First-principles data

Crystal & Symmetry & System & Theory & Result \\
\hline
Pt₃Ir & Pmmm & - & r2SCAN-L & electronic density of states near the Fermi level (within about 0.2 eV) 1.636 states/eV per atom; mean carrier speed at the Fermi energy 2.922 10⁵ m/s \\
Sn₂Al₃RhSc₃ & P6̄2m & - & DFT (r2SCAN) & electronic density of states near the Fermi level (within about 0.2 eV) 0.316 states/eV per atom \\
Mo4C2SiGe & P-6m2 & - & DFT (LDA) & electronic density of states near the Fermi level (within about 0.2 eV) 0.549 states/eV per atom \\
AlRhPt₂ & P4/mmm & - & r2SCAN+rVV10 & electronic density of states near the Fermi level (within about 0.2 eV) 0.614 states/eV per atom; mean carrier speed at the Fermi energy 5.292 10⁵ m/s \\
body-centered tetragonal indium metal & - & - & hybrid DFT (HSE06) & electronic density of states near the Fermi level (within about 0.2 eV) 0.372 states/eV per atom; mean carrier speed at the Fermi energy 17.97 10⁵ m/s \\
SnNiAu & P4/nmm & at the lattice parameters of CuNiSn & DFT-PBEsol & electronic density of states near the Fermi level (within about 0.2 eV) 0.544 states/eV per atom; directionally averaged bare plasma frequency 6.910 eV; in-plane Drude plasma frequency 6.825 eV; intraband plasma energy for polarisation parallel to the c axis 7.077 eV; product of resistivity and electron mean free path, averaged over directions 7.901 10⁻¹⁶ Ω m²; (ρλ)_ab 7.655 10⁻¹⁶ Ω m² \\
B19 VPt & Pmma & +0.8% uniaxial strain along [010] & DFT (LDA) & electronic density of states near the Fermi level (within about 0.2 eV) 0.997 states/eV per atom; mean carrier speed at the Fermi energy 3.097 10⁵ m/s \\
MoHfTi₂C₄ & P2/m & at the lattice parameters of Ti₂WMoC₄ & AM05 & electronic density of states near the Fermi level (within about 0.2 eV) 0.348 states/eV per atom \\
Fe6SnGe & P4/mmm & - & DFT (r2SCAN) & electronic density of states near the Fermi level (within about 0.2 eV) 0.393 states/eV per atom; spin polarisation of the electronic states near the Fermi level -9.86 %; maximum atom-resolved spin moment 2.786 μB \\
TaGe₂ (tantalum digermanide) & I4/mmm & at the lattice parameters of MoGe₂ & hybrid DFT (HSE06) & electronic density of states near the Fermi level (within about 0.2 eV) 0.203 states/eV per atom; mean carrier speed at the Fermi energy 10.24 10⁵ m/s \\
Cu₅Ag & P6̄2m & at the lattice parameters of AgZn₅ & r2SCAN+SOC & electronic density of states near the Fermi level (within about 0.2 eV) 0.316 states/eV per atom \\
CdPdSr & P6̄m2 & - & WC & electronic density of states near the Fermi level (within about 0.2 eV) 0.452 states/eV per atom \\
SnRu₃Sc₂ & Cmmm & - & DFT-PBEsol & electronic density of states near the Fermi level (within about 0.2 eV) 0.693 states/eV per atom; polycrystalline shear modulus in the Voigt-Reuss-Hill approximation 77.96 GPa; VRH-averaged elastic modulus E 203.6 GPa; directionally averaged bare plasma frequency 4.830 eV; product of resistivity and electron mean free path, averaged over directions 10.89 10⁻¹⁶ Ω m²; Poisson's ratio (Voigt–Reuss–Hill average) 0.306 \\
Cu₃SbSe₄ & P4̄3m & at the lattice parameters of Cu₃AsSe₄ & hybrid DFT (HSE06) & electronic density of states near the Fermi level (within about 0.2 eV) 0.126 states/eV per atom \\
Al₄Pd₃Ir & P4/mmm & - & DFT (r2SCAN) & electronic density of states near the Fermi level (within about 0.2 eV) 0.263 states/eV per atom \\
Hg₃Pt₂Sr & P6/mmm & [0001]–[112̄0] shear strain: +1.12% & BLYP & electronic density of states near the Fermi level (within about 0.2 eV) 0.411 states/eV per atom; strain energy Es 0.195 meV/atom; shear stress 0.201 GPa \\
ordered Hf₀.₂₅Ti₀.₇₅C & Pm3̄m & - & rSCAN & electronic density of states near the Fermi level (within about 0.2 eV) 0.130 states/eV per atom \\
RuLa₂Ba & R3m & - & vdW-DF-cx & electronic density of states near the Fermi level (within about 0.2 eV) 0.670 states/eV per atom \\
BaCaPd & P21/m & - & DFT (r2SCAN) & electronic density of states near the Fermi level (within about 0.2 eV) 0.468 states/eV per atom \\
Y2ZnGe3 & P-6m2 & - & HSEsol+SOC & electronic density of states near the Fermi level (within about 0.2 eV) 0.231 states/eV per atom \\
Cu₂GeS₃ (copper germanium sulphide) & Imm2 & +2.4% [001] uniaxial strain & SOGGA & electronic density of states near the Fermi level (within about 0.2 eV) 0.076 states/eV per atom; strain energy Es 1.677 meV/atom; uniaxial stress (tension positive) 1.353 GPa \\
Pb₂Zn₂AsP₂Sb & C2 & - & DFT (r2SCAN) & electronic density of states near the Fermi level (within about 0.2 eV) 0.042 states/eV per atom \\
ordered Mo₀.₅W₀.₅Ge₂ & Cmmm & under 3 GPa & DFT-PBEsol & electronic density of states near the Fermi level (within about 0.2 eV) 0.252 states/eV per atom \\
GaTi₂N & R3m & at the lattice parameters of Ti₂AlN & rSCAN & electronic density of states near the Fermi level (within about 0.2 eV) 0.448 states/eV per atom; mean carrier speed at the Fermi energy 3.512 10⁵ m/s \\
BaRuPb2O6 & R-3 & on the lattice of CaRuPb2O6 & DFT-PBEsol & electronic density of states near the Fermi level (within about 0.2 eV) 0.386 states/eV per atom; spin polarisation of the electronic states near the Fermi level -1.08 %; maximum atom-resolved spin moment 0.620 μB \\
WRu2VC4 & Pmm2 & - & LAK & electronic density of states near the Fermi level (within about 0.2 eV) 0.187 states/eV per atom \\
CuZrHf₂N & P4/mmm & - & hybrid DFT (HSE06) & electronic density of states near the Fermi level (within about 0.2 eV) 0.319 states/eV per atom \\
NbZr₂N₃ & Immm & - & hybrid DFT (HSE06) & electronic density of states near the Fermi level (within about 0.2 eV) 0.272 states/eV per atom \\
Zn₂AgAu₂La & P3̄m1 & - & DFT-PBEsol & electronic density of states near the Fermi level (within about 0.2 eV) 0.529 states/eV per atom; polycrystalline shear modulus in the Voigt-Reuss-Hill approximation 28.01 GPa; VRH-averaged elastic modulus E 76.68 GPa; C11 161.4 GPa; C12 86.20 GPa; C13 72.62 GPa \\
La4O & Pm-3m & -0.8% biaxial strain in the (110) plane & TM & electronic density of states near the Fermi level (within about 0.2 eV) 1.084 states/eV per atom; strain energy Es 1.442 meV/atom; mean in-plane normal stress in the tension-positive convention -0.892 GPa \\
MoV₄ & R3̄m & under 12 GPa & hybrid DFT (HSE06) & electronic density of states near the Fermi level (within about 0.2 eV) 0.932 states/eV per atom \\
Pt₂PdTe₃Se₃ & R3 & - & rVV10 & electronic density of states near the Fermi level (within about 0.2 eV) 0.416 states/eV per atom \\